rhombohedral BiMnO₃ in R3 by optB86b-vdW (remark: not the ground state) => largest spin moment on one atom 4.146 μB [measured: BiMnO3 (monoclinic perovskite, C2): ordered moment = 3.2 μB (for Mn, 20 K, neutron powder diffraction)]
orthorhombic Lu₂PdNiGe₂ in Pmmn by DFT-PBE => largest spin moment on one atom 0.000 μB